DFT results

clean Si₀.₇₅Ge₀.₂₅(001)-(2×1) surface, pseudomorphically strained to Si (−1.0% strain), reaction SiH2Cl2(g) → SiHCl2* + H* (dissociative adsorption) at the two atoms of one dimer (bare Si and bare Si), surface supercell of 2.36 nm²
functional: r2SCAN+rVV10
remark: one random arrangement of the alloy
Si–Si distance for the bond formed in the reaction, in the product: 2.33 angstrom
product-state bond length of the newly formed H–Si bond: 1.49 angstrom

rearrangement of adsorbed Ta(NH)Cl₃ to adsorbed Ta(HCl)NCl₂ on the N-terminated (10-11) surface of ε-TaN
functional: harmonic transition-state theory on optB88-vdW//rev-vdW-DF2
remark: the same calculation in rev-vdW-DF2 missed its lab check on barriers; no saddle, and the path may rise further
log10 k_fwd (s⁻¹) at 200 °C: -5.0
log10 k_fwd (s⁻¹) at 300 °C: -1.6
log10 k_fwd (s⁻¹) at 400 °C: 0.7
log10(k_−1/s⁻¹), reverse step, T = 300 °C: 10.6

gaseous LaCp2⁻, singlet, anion of: bis(cyclopentadienyl)lanthanum
functional: B2GP-PLYP-D3(BJ)//ωB97X-D3(BJ)
remark: a ground state's spin is unsure
relative electronic energy of the triplet (singlet = 0): 0.05 eV

amorphous oxide with a metal composition of In:Ga:Zn = 5:1:3, In atom (neighbours O at 2.15, 2.25, 2.31, 2.38 and 2.43 Å; H at 1.85 Å; nearest metal Zn at 2.90 Å; 1.74 Å from the defect) at an O vacancy holding one H (charge -1; as H on metal; the missing O was bonded to 3 In and 1 Zn; nearest metals In at 1.7 Å, Zn at 2.1 Å, In at 2.5 Å, In at 2.6 Å and In at 3.4 Å)
functional: r²SCAN
remark: such values missed their lab check, which had only other elements; a learned potential made the glass; it may ionize in a larger cell; metals trap two of the electrons, and in HSE06 such forms are almost never as stable as charge +1
¹¹⁵In C_Q: 267 MHz
asymmetry parameter η of the electric field gradient tensor: 0.47

gaseous HfF2(NMe2), name: (dimethylamido)difluorohafnium
functional: ωB97M-V without VV10//ωB97X-D3(BJ)
remark: not checked against measurements
isotropic static electronic polarizability: 12.5 Å3

β-Ga₂O₃ (C2/m), Sb atom occupying a Ga lattice site (Sb(Ga)), octahedral Ga site, +2 charge state, free-carrier scattering neglected, directionally averaged
functional: HSE06 (partly with r2SCAN force constants) + T-matrix and Boltzmann transport
remark: the same calculation in r2SCAN missed its lab check on dopants that give free carriers; the defect's scattering is probably a little low
defect concentration for a 10% reduction in lattice thermal conductivity at 300 K: 1.3e+20 cm⁻³

CH₃C(CH₂)OH* → CH₃C(CH)OH* + H* on Mo(110)
functional: harmonic transition-state theory on r2SCAN+rVV10//rev-vdW-DF2
remark: the same calculation in rev-vdW-DF2 missed its lab check on barriers
log10 k_fwd (s⁻¹) at 200 °C: 9.9
log10 k_fwd (s⁻¹) at 300 °C: 10.6
log10 k_fwd (s⁻¹) at 400 °C: 11.0
300 °C reverse rate constant per site at unit coverages, log10(k/s⁻¹): 4.1
log10 of the reactive sticking coefficient at 300 °C: 0.0

Al(CH₃)₃F* → Al(CH₃)₃* + F* on W(110)
functional: harmonic transition-state theory on rev-vdW-DF2
remark: this method missed its lab check on barriers; only an estimate, as no saddle converged
300 °C reverse rate constant per site at unit coverages, log10(k/s⁻¹): 11.4